* tetragonal Ni<sub>2</sub>MnF<sub>6</sub> (P4<sub>2</sub>/mnm, #136): r2SCAN+U volume per atom 11.8 A^3/atom
* rhombohedral NaAl<sub>2</sub>TaN<sub>4</sub> (R-3m, #166): r2SCAN compression modulus 161 GPa
* orthorhombic Mg<sub>5</sub>WC<sub>4</sub> (101) (Pmmn, #59): r2SCAN γ<sub>surf</sub> 1.54 J/m²
* trigonal K<sub>3</sub>Na<sub>3</sub>MgMn<sub>12</sub>Ga<sub>4</sub>As<sub>12</sub>Te<sub>4</sub> (P-3m1, #164): r2SCAN shear modulus 19 GPa, elastic modulus (E) 49 GPa
* Co2MnSn (Fm-3m): r2SCAN density 9.17 g/cm³, total DOS at the Fermi energy 0.39 per eV per atom
* orthorhombic ZnBe<sub>2</sub>Te<sub>3</sub> (Imm2, #44): r2SCAN+rVV10 shear modulus 36 GPa, elastic modulus (E) 89 GPa
* monoclinic Ba<sub>3</sub>GaN<sub>3</sub>HF (Cc, #9): r2SCAN volume per atom 18.2 A^3/atom
* cubic V<sub>6</sub>IrSi (Pm-3, #200): r2SCAN shear modulus 112 GPa, elastic modulus (E) 289 GPa